{"compound": "cadmium zinc mercury sulfide (Cd2ZnHgS4)", "space_group": "Pc", "system": "2/2 superlattice", "method": "DFT-r2SCAN", "average distance from Hg to its 4 nearest neighbors [Å]": 2.583, "average distance from Zn to its 4 nearest neighbors [Å]": 2.361}